First-principles data

According to PBE+D3(BJ), 1T-stannic selenide in P-3m1 (shear strain of +4.5% between the [1-100] and [11-20] directions) has a strain energy of 6.034 meV/atom and a σ_shear of 1.677 GPa.
According to PET-OMAD-S (machine-learned potential), TiWAl6 in P4/mmm (-1.6% biaxial strain in the (001) plane) has a strain energy of 7.952 meV/atom and an average in-plane stress (σxx + σyy)/2 (tensile > 0) of -5.191 GPa.
At the r2SCAN level, YScTa2O8 in P2 (-0.75% biaxial strain in the (010) plane) shows a strain energy of 1.594 meV/atom and an average in-plane stress (σxx + σyy)/2 (tensile > 0) of -2.552 GPa.
At the MACE-MPA-0 (machine-learned potential) level, fluorite-type cobalt disilicide in Fm-3m ((001) in-plane biaxial strain of +0.5%) shows a strain energy of 0.349 meV/atom and an average in-plane stress (σxx + σyy)/2 (tensile > 0) of 0.831 GPa.
According to PBEsol, strontium magnesium molybdenum oxide in I4/m (-2.4% strain applied along the [100] axis) has a strain energy of 4.550 meV/atom and an axial stress under uniaxial loading (tensile positive) of -5.040 GPa.
According to GFN1-xTB (tight binding), zinc-blende AlAs in F-43m (-1% biaxial strain in the (001) plane) has a strain energy of 1.052 meV/atom and an average in-plane stress (σxx + σyy)/2 (tensile > 0) of -0.808 GPa.
According to PET-OMAD-S (machine-learned potential), silver(I) orthoborate in R-3c (biaxially strained by +1.5% in the (0001) plane, cell otherwise fixed) (remark: doubtful: it relaxed to a cell whose proportions differ from the given one's by over 8%) has a strain energy of 5.139 meV/atom and an average in-plane stress (σxx + σyy)/2 (tensile > 0) of 4.051 GPa.
At the rev-vdW-DF2 level, ScGe2BiSe5 in P3m1 ((0001) in-plane biaxial strain of +1%) shows a strain energy of 1.106 meV/atom and an average in-plane stress (σxx + σyy)/2 (tensile > 0) of 0.739 GPa.
At the PET-MAD-S 1.6 (machine-learned potential) level, TaNbAsP in Imm2 ((100) in-plane biaxial strain of -1.6%) shows a strain energy of 7.893 meV/atom and an average in-plane stress (σxx + σyy)/2 (tensile > 0) of -4.771 GPa.
At the non-SCC DFTB (tight binding) level, orthorhombic tridymite (silicon(IV) oxide) in C222_1 (uniaxially strained by +2% along [010], zero transverse strain) shows a strain energy of 1.627 meV/atom and an axial stress under uniaxial loading (tensile positive) of 1.900 GPa.
At the PBE level, cubic BaZrO3 in Pm-3m (-0.5% uniaxial strain along [111]) shows a strain energy of 0.295 meV/atom and an axial stress under uniaxial loading (tensile positive) of -1.081 GPa.
According to PET-OMat-S (machine-learned potential), In3GaAs2Sb2 in Cm ((010) in-plane biaxial strain of +2.4%) has a strain energy of 9.374 meV/atom and an average in-plane stress (σxx + σyy)/2 (tensile > 0) of 1.957 GPa.